Simulation summary

According to MACE-MPA-0 (machine-learned potential), MnIrBi3 (Cmmm) (remark: doubtful: it relaxed to a cell whose proportions differ from the given one's by over 8%) has an enthalpy of formation of 0.0 eV atom⁻¹.
According to RPA@r²SCAN, MgSc2N (P63/mmc) has an enthalpy of formation of -1.0 eV atom⁻¹.
According to PBEsol, Pt5Si3 (Pbam) has an enthalpy of formation of -0.6 eV atom⁻¹.
According to GAM, FeRhNi6 (Fmmm) (remark: doubtful: it includes the strain energy of another functional's geometry) has an enthalpy of formation of 0.0 eV atom⁻¹.
At the r2SCAN level, BiCrO3 (R3c) (remark: not the ground state) shows an enthalpy of formation of -1.9 eV atom⁻¹.
At the HSE06 level, Sc5HfAu4 (P4/mmm) shows an enthalpy of formation of -0.7 eV atom⁻¹.
At the PET-MAD-S 1.6+D3(BJ) (machine-learned potential) level, In2Ga4Te5Se (Cm) shows an enthalpy of formation of -0.5 eV atom⁻¹.
According to MS-PBEl, Sr2NiTaO6 (Fm-3m) (ferromagnetic) has an enthalpy of formation of -2.4 eV atom⁻¹.
At the MS-PBEl level, VRhCoPd (Pmmm) (remark: doubtful: it includes the strain energy of another functional's geometry) shows an enthalpy of formation of -0.3 eV atom⁻¹.
At the PBEsol level, ZrV2SiC4 (P3m1) shows an enthalpy of formation of 0.0 eV atom⁻¹.
According to PBEsol, CBr2O4 (Pna21) (remark: doubtful: it includes the strain energy of another functional's geometry) has an enthalpy of formation of -0.4 eV atom⁻¹.
According to r2SCAN, Cu3HgTe4 (P-43m) has an enthalpy of formation of 0.0 eV atom⁻¹.
According to SevenNet-0 (machine-learned potential), Nb2Ga3 (Cmcm) has an enthalpy of formation of -0.2 eV atom⁻¹.
According to LDA, AlB2N2As (Fmm2) (remark: doubtful: it includes the strain energy of another functional's geometry) has an enthalpy of formation of -0.7 eV atom⁻¹.
According to rev-vdW-DF2, Hf2Zr2SSe7 (P3m1) has an enthalpy of formation of -1.4 eV atom⁻¹.
At the mBEEF level, CdZrCu4 (F-43m) shows an enthalpy of formation of -0.2 eV atom⁻¹.
According to PBEsol, Y6OsO12 (R-3) has an enthalpy of formation of -3.2 eV atom⁻¹.
According to MACE-MPA-0 (machine-learned potential), HgGeO3 (R-3c) has an enthalpy of formation of -1.1 eV atom⁻¹.
According to PBEsol, Ga2Al2B3As7 (R3m) has an enthalpy of formation of 0.0 eV atom⁻¹.
At the HSE06 level, ZnPbH6 (R-3m) (remark: doubtful: it includes the strain energy of another functional's geometry) shows an enthalpy of formation of 0.7 eV atom⁻¹.
At the r²SCAN+rVV10 level, Hf4Co3Au (Pm) (remark: doubtful: it includes the strain energy of another functional's geometry) shows an enthalpy of formation of -0.3 eV atom⁻¹.
According to r2SCAN, FeTl5Cd (Ama2) (remark: doubtful: it includes the strain energy of another functional's geometry) has an enthalpy of formation of 0.3 eV atom⁻¹.
According to LDA, Nb2MoSe4Te2 (P3m1) (remark: doubtful: it includes the strain energy of another functional's geometry) has an enthalpy of formation of -0.7 eV atom⁻¹.
At the r2SCAN level, CuSc4MnSe8 (R3m) shows an enthalpy of formation of -1.5 eV atom⁻¹.